Calculated properties

HSE06 ΔSCF gives an O atom (bonded to 3 Al at 1.79 to 1.86 Å; 2.5 Å from the defect's centre; 4.6 Å into the amorphous Al2O3 from the interface) at an O vacancy (charge 0; 3.3 Å into the amorphous Al2O3 from the interface) in a stack of a-Al$_{2}$O$_{3}$ on a-In$_{3}$GaZn$_{2}$O$_{8}$ (remark: atoms' shifts narrowly missed their lab check; one small model of the interface) a core-level O 1s binding-energy shift (relative to the same atom without the defect) of -0.26 eV.

r²SCAN ΔSCF on HSE06 geometries gives an O atom (bonded to 2 Si at 1.60 to 1.61 Å with an angle of 134°; 6.0 Å into the amorphous SiO2 from the interface) in a stack of a-SiO$_{2}$/β-Ga$_{2}$O$_{3}$(001) (remark: atoms' shifts narrowly missed their lab check; one small model of the interface; includes this model's interface dipole) a core-level O 1s binding-energy shift (relative to the mean line inside the β-Ga2O3) of 0.75 eV.

HSE06 ΔSCF on r²SCAN geometries gives an O atom (neighbours Zn at 1.98 Å (which has 4 O), In at 2.03 Å (6 O), In at 2.06 Å (5 O)) in amorphous mixed oxide of indium, gallium and zinc in the atomic proportions 5:1:6 (no defects, quench #5) (remark: not checked against measurements; a learned potential made the glass) a core-level O 1s binding-energy shift (relative to its element's mean in the defect-free film) of -0.56 eV.

r²SCAN ΔSCF gives a random atom in amorphous indium-zinc oxide (2:1 In:Zn) (no defects introduced) (remark: not checked against measurements; a learned potential made the glass) a core-level O 1s binding-energy shift (relative to its element's mean in the defect-free film, mean over the 10 sites where it's bonded to 3 In) of -0.14 eV, a core-level O 1s binding-energy shift (relative to its element's mean in the defect-free film, mean over the 26 sites where it's bonded to 3 In and 1 Zn) of 0.01 eV, a core-level O 1s binding-energy shift (relative to its element's mean in the defect-free film, mean over the 9 sites where it's bonded to 4 In) of 0.16 eV, a core-level O 1s binding-energy shift (relative to its element's mean in the defect-free film, mean over the 4 sites where it's bonded to 1 In and 3 Zn) of 0.09 eV, a core-level Zn 2p binding-energy shift (relative to its element's mean in the defect-free film, mean over 16 sites) of -0.05 eV and a core-level Zn 2p binding-energy shift (relative to its element's mean in the defect-free film, lowest of 16 sites) of -0.55 eV.

PBEsol ΔSCF on r²SCAN geometries gives the indium-lithium pair ($\mathrm{In_{Zn}}$–$\mathrm{Li_{Zn}}$) in wurtzite ZnO (charge 0, atom: O with 2 Zn at 1.96 Å, 1 Li at 2.00 Å and 1 In at 2.02 Å, 2.0 Å from the defect) (remark: such values missed their lab check) a core-level O 1s binding-energy shift (relative to the perfect crystal) of -0.13 eV.

HSE06 ΔSCF on r²SCAN geometries predicts that a bismuth-on-yttrium substitution ($\mathrm{Bi_{Y}}$) in cubic Y$_{2}$O$_{3}$ (Ia-3, No. 206) (charge +2, on the Y site with 6 O at 2.28 Å, atom: O with 1 Bi at 2.14 Å and 3 Y at 2.32 to 2.42 Å, 2.1 Å from the defect) (remark: such values missed their lab check) has a core-level O 1s binding-energy shift (relative to the perfect crystal) of 1.25 eV.

r²SCAN ΔSCF gives the beryllium-oxygen pair ($\mathrm{Be_{Si}}$–$\mathrm{O_{C}}$) in 4H-SiC (4H polytype, charge 0, on the C site with 4 Si at 1.88 to 1.90 Å and the Si site with 4 C at 1.88 to 1.89 Å, atom: O with 3 Si at 1.86 Å, part of the defect) (remark: such values missed their lab check) a core-level O 1s binding-energy shift (relative to O on C's site at charge +2) of -1.00 eV, an initial-state part of the O 1s shift (relative to O on C's site at charge +2) of -1.47 eV and a final-state (screening) part of the O 1s shift (relative to O on C's site at charge +2) of 0.47 eV.

PBEsol ΔSCF on r²SCAN geometries predicts that a zinc-on-titanium substitution ($\mathrm{Zn_{Ti}}$) in anatase (TiO$_{2}$) (charge 0, atom: O with 1 O at 1.52 Å and 2 Ti at 1.95 to 1.99 Å, 2.6 Å from the defect) (remark: such values missed their lab check; metastable, as the same atoms form a lower defect) has a core-level O 1s binding-energy shift (relative to the perfect crystal) of 2.33 eV.

PBEsol ΔSCF on HSE06 geometries predicts that an O atom (bonded to 4 Hf at 2.11 to 2.35 Å; 2.1 Å from the defect's centre; 1.6 Å into the amorphous HfO2 from the SiO2/HfO2 interface nearest the channel's upper face) at an O vacancy (charge 0; 3.5 Å into the amorphous HfO2 from the SiO2/HfO2 interface nearest the channel's upper face) in a stack of HfO$_{2}$ on Si(110) with an interfacial SiO$_{2}$ layer (remark: atoms' shifts narrowly missed their lab check; one small model of the interface) has a core-level O 1s binding-energy shift (relative to the same atom without the defect) of 0.08 eV, an initial-state part of the O 1s shift (relative to the same atom without the defect) of 0.32 eV and a final-state (screening) part of the O 1s shift (relative to the same atom without the defect) of -0.24 eV.

r²SCAN ΔSCF on HSE06 geometries gives an O atom (bonded to 1 Si at 1.61 Å and 1 As at 1.83 Å with an angle of 114°; bonded to the added As; 3.0 Å into the amorphous SiO2 from the interface at the Si face (0001) of 4H-SiC) at a Si dangling bond (backed by three O) with As in place of the Si (charge 0; 4.7 Å into the amorphous SiO2 from the interface at the Si face (0001) of 4H-SiC) in a stack of SiO$_{2}$ on the basal planes of 4H-SiC (remark: atoms' shifts narrowly missed their lab check; one small model of the interface) a core-level O 1s binding-energy shift (relative to the same atom without the defect) of -0.58 eV.

HSE06 ΔSCF on r²SCAN geometries predicts that an O atom (neighbours Ga at 1.89 Å (which has 5 O), In at 2.11 Å (5 O), In at 2.14 Å (5 O), In at 2.36 Å (6 O)) in amorphous indium-gallium oxide (1:2 In:Ga) (no defects, quench #4) (remark: not checked against measurements; a learned potential made the glass) has a core-level O 1s binding-energy shift (relative to its element's mean in the defect-free film) of -0.12 eV.

HSE06 ΔSCF predicts that an O atom (bonded to 2 Si at 1.63 to 1.67 Å with an angle of 116°; 3.1 Å from the defect's centre; 0.4 Å into the amorphous SiO2 from the interface) at a Ge dangling bond (backed by two Si and one Ge) (charge +1; 1.8 Å into the Si0.75Ge0.25 from the interface) in a stack of SiO$_{2}$ film on a relaxed Si$_{0.75}$Ge$_{0.25}$(001) substrate (remark: atoms' shifts narrowly missed their lab check; one small model of the interface; the alloy is an ordered stand-in) has a core-level O 1s binding-energy shift (relative to the same atom without the defect) of 0.52 eV.

HSE06 ΔSCF gives an O atom (bonded to 1 Si at 1.61 Å and 1 Hf at 2.15 Å with an angle of 125°; 6.3 Å from the defect's centre; 0.7 Å into the amorphous SiO2 from the interface) at interstitial H (charge -1; 0.4 Å into the amorphous SiO2 from the interface) in a stack of orthorhombic Hf0.5Zr0.5O2(100) on amorphous SiO2 (remark: atoms' shifts narrowly missed their lab check; one small model of the interface; the alloy is an ordered stand-in; includes this model's interface dipole) a core-level O 1s binding-energy shift (relative to the mean line inside the orthorhombic Hf0.5Zr0.5O2 without the defect) of -0.52 eV.

HSE06 ΔSCF on r²SCAN geometries gives an O atom (neighbours Zn at 1.94 Å (which has 4 O), Zn at 1.95 Å (5 O), Ga at 1.97 Å (5 O), In at 2.50 Å (4 O); 3.4 Å from the defect) at an O vacancy holding one H (charge -1; as H on metal; the missing O was bonded to 1 In, 1 Ga and 1 Zn; nearest metals Ga at 1.5 Å, In at 1.8 Å, Zn at 2.3 Å, In at 3.4 Å and Ga at 3.6 Å) in amorphous mixed oxide of indium, gallium and zinc in the atomic proportions 1:4:1 (remark: not checked against measurements; a learned potential made the glass; metals trap two of the electrons, and in HSE06 such forms are almost never as stable as charge +1; without the cell's charged background, about 0.2 eV higher per unit of positive charge) a core-level O 1s binding-energy shift (relative to its element's mean in the defect-free film) of -0.82 eV.

HSE06 ΔSCF on r²SCAN geometries predicts that the carbon-lanthanum pair ($\mathrm{C_{O}}$–$\mathrm{La_{Hf}}$) in monoclinic HfO$_{2}$ (charge +3, on the O site with 3 Hf at 2.04 to 2.14 Å, atom: O with 2 Hf at 1.96 to 2.11 Å and 1 La at 2.39 Å, 2.4 Å from the defect) (remark: such values missed their lab check) has a core-level O 1s binding-energy shift (relative to the same site in the perfect crystal) of 0.57 eV and a core-level O 1s binding-energy shift (relative to the mean over O's sites in the perfect crystal) of 0.31 eV.

PBEsol ΔSCF on r²SCAN+rVV10 geometries predicts that an O atom (in C5H5O3Ru; bonded to 2 O) of the adsorbed product of the step O-Ru(C5H5)* + O3 → O-Ru(C5H5O3)* (earlier: RuCp2 binds at O-H and loses Cp as CpH) on (101) face of alpha-cristobalite SiO$_{2}$ carrying 4.9 hydroxyls per square nanometre as single silanols (adsorbed at a surface density of 0.61 × 10¹⁴ per cm²) (remark: not checked against measurements; the product may have lower forms; less sure, as electrons probably drifted into a level that the hole pulls down) has a core-level O 1s binding-energy shift (relative to O bonded to 2 O in gaseous O3) of -7.01 eV.

PBEsol ΔSCF on HSE06 geometries predicts that an O atom (bonded to 2 Zn at 1.89 to 1.96 Å and 1 In at 2.01 Å; 4.7 Å from the defect's centre; 6.3 Å into the amorphous InGaZn4O7 from the interface) at N on O's site with added H (charge 0; 6.8 Å into the amorphous InGaZn4O7 from the interface) in a stack of amorphous Al2O3 on amorphous InGaZn4O7 (remark: atoms' shifts narrowly missed their lab check; one small model of the interface; includes a wider rearrangement of the stack) has a core-level O 1s binding-energy shift (relative to the mean line inside the amorphous InGaZn4O7 without the defect) of -0.49 eV, an initial-state part of the O 1s shift (relative to the mean line inside the amorphous InGaZn4O7 without the defect) of -0.61 eV and a final-state (screening) part of the O 1s shift (relative to the mean line inside the amorphous InGaZn4O7 without the defect) of 0.12 eV.

r²SCAN ΔSCF on r²SCAN+rVV10 geometries gives an O atom (in C11H10Co2O5; bonded to C, and to W of the surface; one of 2 alike) of the adsorbed product of the step CCTBA → CO* + C11H10Co2O5* (CCTBA dissociates at its Co-C bond) on clean W(110) (adsorbed at a surface density of 0.88 × 10¹⁴ per cm²) (remark: not checked against measurements; the product may have lower forms) a core-level O 1s binding-energy shift (relative to O bonded to C in gaseous CCTBA, after adding the adsorbate-free surface's work function) of -3.83 eV, an initial-state part of the O 1s shift (relative to O bonded to C in gaseous CCTBA, after adding the adsorbate-free surface's work function) of -0.77 eV and a final-state (screening) part of the O 1s shift (relative to O bonded to C in gaseous CCTBA, after adding the adsorbate-free surface's work function) of -3.06 eV.

r²SCAN ΔSCF on r²SCAN+rVV10 geometries gives an O atom (in O2; bonded to O; accepting an H bond from N) of reacted O3 (split into H2NO (with NH2 from the slab, with no bond to the surface) and O2 (on Si)) on (10-10) face of beta-Si$_{3}$N$_{4}$ bearing 4.5 NH$_{2}$ and 4.5 NH species per square nanometre (adsorbed at a surface density of 0.76 × 10¹⁴ per cm²) (remark: not checked against measurements; other products may be lower; less sure, as electrons probably drifted into a level that the hole pulls down) a core-level O 1s binding-energy shift (relative to O bonded to 2 O in gaseous O3) of -10.88 eV and a final-state (screening) part of the O 1s shift (relative to O bonded to 2 O in gaseous O3) of -3.65 eV.

PBEsol ΔSCF on r²SCAN+rVV10 geometries predicts that an O atom (bonded to C and Hf, and to Cu of the surface; one of 2 alike) of intact adsorbed Hf(OtBu)4 on clean Cu(111) (adsorbed at a surface density of 0.67 × 10¹⁴ per cm²) (remark: not checked against measurements) has a core-level O 1s binding-energy shift (relative to O bonded to C and Hf in gaseous Hf(OtBu)4, after adding the adsorbate-free surface's work function) of -0.63 eV.

LAK ΔSCF on r²SCAN geometries gives an O atom (neighbours Ga at 1.77 Å (which has 4 O), Zn at 1.92 Å (4 O), Zn at 2.11 Å (4 O); 2.22 Å from the defect) at an O vacancy holding one H (charge +1; as H on metal; the missing O was bonded to 2 Ga and 2 Zn; nearest metals Zn at 1.8 Å, Ga at 1.9 Å, Ga at 2.4 Å, Zn at 2.4 Å and Ga at 3.5 Å) in amorphous mixed oxide of indium, gallium and zinc in the atomic proportions 1:3:6 (remark: not checked against measurements; a learned potential made the glass; without the cell's charged background, about 0.2 eV higher per unit of positive charge) a core-level O 1s binding-energy shift (relative to its element's mean in the defect-free film) of 0.13 eV.

r²SCAN ΔSCF predicts that an O atom (bonded to 1 Si at 1.61 Å and 1 Hf at 2.00 Å with an angle of 141°; bonded to the added Si; 4.1 Å into the monoclinic HfO2(010) from the electrode's outer plane) at Si on Hf's site (3.1 Å into the monoclinic HfO2(010) from the electrode's outer plane) in a stack of monoclinic HfO2(010) between TiN(001) electrodes (remark: atoms' shifts narrowly missed their lab check; one small model of the interface; the stack has a lower, rebuilt form; includes a wider rearrangement of the stack; the shift's zero is unsure by a few tenths of an eV) has a core-level O 1s binding-energy shift (relative to the mean line 3 to 5.5 Å from the metal in the monoclinic HfO2(010) without the defect) of 0.79 eV.

HSE06 ΔSCF gives an O atom (bonded to 2 Si at 1.61 to 1.63 Å with an angle of 142°; 3.0 Å from the defect's centre; 1.3 Å into the amorphous SiO2 from the interface) at a Si dangling bond (backed by three O) (charge 0; spin moment 1 μB; 1.2 Å into the amorphous SiO2 from the interface) in a stack of Si(111) with an overlayer of SiO$_{2}$ (model 2) (remark: atoms' shifts narrowly missed their lab check; one small model of the interface; the mean of any spin-split line) a core-level O 1s binding-energy shift (relative to the mean line inside the amorphous SiO2 without the defect) of -0.73 eV.

r²SCAN ΔSCF on r²SCAN+rVV10 geometries predicts that an O atom (bonded to H and C; donating an H bond to O) of intact adsorbed acetic acid on (0001)-oriented hexagonal La$_{2}$O$_{3}$ with a hydroxylated surface carrying 10.0 OH sites per nm² (adsorbed at a surface density of 0.83 × 10¹⁴ per cm²) (remark: its lab check passed, but had no case like this; one of several forms of this termination; the surface is metastable, as it has a lower form; the substrate's O line converged slowly; at best metastable, as a reacted form is lower; a bond of the surface opens; a little less sure, as it converged slowly) has a core-level O 1s binding-energy shift (relative to the substrate's own line) of 3.56 eV and a final-state (screening) part of the O 1s shift (relative to the substrate's own line) of 1.96 eV.

LAK ΔSCF on r²SCAN geometries predicts that a hydroxyl's O at interstitial H (charge +1) in amorphous gallium-zinc oxide (1:1 Ga:Zn) (remark: a learned potential made the glass; without the cell's charged background, about 0.2 eV higher per unit of positive charge; some sites include a lasting rearrangement of the glass) has a core-level O 1s binding-energy shift (relative to its element's mean in the defect-free film, mean over 32 sites) of 1.59 eV, a core-level O 1s binding-energy shift (relative to its element's mean in the defect-free film, lowest of 32 sites) of 0.90 eV, a core-level O 1s binding-energy shift (relative to its element's mean in the defect-free film, highest of 32 sites) of 2.32 eV, a core-level O 1s binding-energy shift (relative to its element's mean in the defect-free film, mean over the 6 sites where it's bonded to 2 Ga) of 1.85 eV, a core-level O 1s binding-energy shift (relative to its element's mean in the defect-free film, mean over the 12 sites where it's bonded to 1 Ga and 1 Zn) of 1.53 eV and a core-level O 1s binding-energy shift (relative to its element's mean in the defect-free film, mean over the 9 sites where it's bonded to 1 Ga and 2 Zn) of 1.42 eV.

PBEsol ΔSCF on r²SCAN geometries gives the phosphorus-vacancy pair ($\mathrm{P_{Si}}$–$\mathrm{V_{Hf}}$) in hafnon (HfSiO$_{4}$) (charge -1, atom: O with 1 O at 1.49 Å and 1 Si at 1.70 Å, 1.9 Å from the defect) (remark: such values missed their lab check; less sure, as charge may have moved towards the hole) a core-level O 1s binding-energy shift (relative to the perfect crystal) of 1.36 eV.

r²SCAN ΔSCF predicts that an O atom (of a hydroxyl; neighbours In at 2.19 Å (which has 6 O), In at 2.39 Å (6 O), In at 2.42 Å (6 O); H at 0.972 Å; 0.97 Å from the defect) at interstitial H (charge -1; as a hydroxyl; nearest metals In at 2.5 Å, In at 2.6 Å, In at 2.7 Å, In at 2.7 Å and In at 3.0 Å) in amorphous mixed oxide of indium, gallium and zinc in the atomic proportions 10:1:1 (remark: a learned potential made the glass; it may ionize in a larger cell; metals trap two of the electrons, and in HSE06 such forms are almost never as stable as charge +1; includes a lasting rearrangement of the glass; without the cell's charged background, about 0.2 eV higher per unit of positive charge) has a core-level O 1s binding-energy shift (relative to its element's mean in the defect-free film) of 1.07 eV.

HSE06 ΔSCF on r²SCAN geometries gives the phosphorus-vacancy pair ($\mathrm{P_{Si}}$–$\mathrm{V_{Zr}}$) in zircon-type ZrSiO$_{4}$ (charge -1, atom: O with 1 O at 1.49 Å and 1 Si at 1.70 Å, 1.9 Å from the defect) (remark: such values missed their lab check) a core-level O 1s binding-energy shift (relative to the perfect crystal) of 1.98 eV.

LAK ΔSCF on r²SCAN geometries gives an O atom (neighbours Zn at 1.95 Å (which has 4 O), In at 2.01 Å (6 O), In at 2.06 Å (6 O); 2.41 Å from the defect) at an O vacancy with one H 3.6 Å away (charge -1; as H on metal; the missing O was bonded to 3 In and 1 Ga; the metals nearest to the vacant site are Zn at 1.5 Å, Ga at 1.6 Å, In at 2.5 Å, Zn at 2.8 Å and Zn at 3.5 Å) in amorphous mixed oxide of indium, gallium and zinc in the atomic proportions 3:1:2 (remark: not checked against measurements; a learned potential made the glass; it may ionize in a larger cell; metals trap two of the electrons, and in HSE06 such forms are almost never as stable as charge +1; without the cell's charged background, about 0.2 eV higher per unit of positive charge) a core-level O 1s binding-energy shift (relative to its element's mean in the defect-free film) of -1.01 eV.

HSE06 ΔSCF predicts that an O atom (bonded to 4 Hf at 2.16 to 2.22 Å; 4.1 Å from the defect's centre; 3.5 Å into the amorphous HfO2 from the interface) at an O vacancy (charge 0; 1.0 Å into the amorphous HfO2 from the interface) in a stack of HfO$_{2}$ on (001) silicon (remark: atoms' shifts narrowly missed their lab check; one small model of the interface) has a core-level O 1s binding-energy shift (relative to the same atom without the defect) of 0.02 eV.

LAK ΔSCF on r²SCAN geometries gives an O atom (neighbours Ga at 1.91 Å (which has 4 O), In at 2.05 Å (5 O), In at 2.14 Å (5 O); 2.52 Å from the defect) at an O vacancy holding one H (charge -1; as H on metal; the missing O was bonded to 2 In, 1 Ga and 1 Zn; nearest metals Ga at 1.9 Å, Zn at 2.1 Å, In at 2.2 Å, In at 2.4 Å and In at 3.6 Å) in amorphous mixed oxide of indium, gallium and zinc in the atomic proportions 3:2:1 (remark: not checked against measurements; a learned potential made the glass; it may ionize in a larger cell; metals trap two of the electrons, and in HSE06 such forms are almost never as stable as charge +1; without the cell's charged background, about 0.2 eV higher per unit of positive charge) a core-level O 1s binding-energy shift (relative to its element's mean in the defect-free film) of -0.78 eV.

PBEsol ΔSCF on HSE06 geometries gives an O atom (bonded to 2 Ga at 1.82 to 1.97 Å and 1 Al at 1.84 Å; 1.8 Å from the defect's centre; 0.3 Å into the amorphous Al2O3 from the interface) at a Ga dangling bond (backed by two As and one O) (charge +1; 0.9 Å into the GaAs from the interface) in a stack of Al$_{2}$O$_{3}$ film on the Ga-terminated GaAs(001) substrate (remark: atoms' shifts narrowly missed their lab check; one small model of the interface) a core-level O 1s binding-energy shift (relative to the same atom without the defect) of 0.54 eV, an initial-state part of the O 1s shift (relative to the same atom without the defect) of 0.72 eV and a final-state (screening) part of the O 1s shift (relative to the same atom without the defect) of -0.18 eV.